Calculated properties

Formula, Symmetry, Method, Calculated band gap [eV], lab value
Ca6SnSiO2, Fm-3m, DFT-HSE06, 0.44, -
α-quartz germanium oxide, No. 152, DD-RSH-CAM, 7.95, "band gap 6.6 eV (hexagonal, quartz type)"